Calculated properties

hexagonal BaIr3Sn2 [P6/mmm] by r2SCAN -> electric field gradient V_zz at Ir 4.56 ×10²¹ V/m², EFG asymmetry (Ir) 0.04
trigonal IrSeCl [P3m1] by r²SCAN+rVV10 -> electric field gradient V_zz at Ir -0.65 ×10²¹ V/m², EFG asymmetry (Ir) 0.00, magnitude of the Ir quadrupole coupling constant 12.8 MHz, max. NQR freq. (Ir) 6.40 MHz
orthorhombic Cu2AuSi [Pnma] by r2SCAN -> electric field gradient V_zz at Au -15.3 ×10²¹ V/m², EFG asymmetry (Au) 0.60
tetragonal YScPt2 [P4/mmm] by r2SCAN -> electric field gradient V_zz at Pt -3.16 ×10²¹ V/m², EFG asymmetry (Pt) 0.00
orthorhombic La2Rh4IrB4 [Fmmm] by r2SCAN -> electric field gradient V_zz at Ir 20.2 ×10²¹ V/m², EFG asymmetry (Ir) 0.91
orthorhombic Rb3AuAt2 [Immm] by r²SCAN+rVV10 -> electric field gradient V_zz at Au 1.74 ×10²¹ V/m², EFG asymmetry (Au) 0.16, magnitude of the Au quadrupole coupling constant 23.0 MHz, max. NQR freq. (Au) 11.5 MHz
monoclinic PdAu2Sn2 [C2/c] by r2SCAN -> electric field gradient V_zz at Au 10.1 ×10²¹ V/m², EFG asymmetry (Au) 0.36
orthorhombic Ca3Ir2Ge3 [Cmcm] by r2SCAN -> electric field gradient V_zz at Ir 14.9 ×10²¹ V/m², EFG asymmetry (Ir) 0.32, magnitude of the Ir quadrupole coupling constant 294 MHz, max. NQR freq. (Ir) 149 MHz
monoclinic Cs3AuTe [P21/m] by r²SCAN+rVV10 -> electric field gradient V_zz at Au -25.2 ×10²¹ V/m², EFG asymmetry (Au) 0.67, magnitude of the Au quadrupole coupling constant 334 MHz, max. NQR freq. (Au) 179 MHz
Ca2Rh3IrSn4 [P-4m2] by r2SCAN -> electric field gradient V_zz at Ir 8.78 ×10²¹ V/m², EFG asymmetry (Ir) 0.00
orthorhombic MoNi2Pt [Pnma] by r2SCAN -> electric field gradient V_zz at Pt -1.19 ×10²¹ V/m², EFG asymmetry (Pt) 0.14
tetragonal LaIr2Si2N [I4/mmm] by r2SCAN -> electric field gradient V_zz at Ir 4.22 ×10²¹ V/m², EFG asymmetry (Ir) 0.00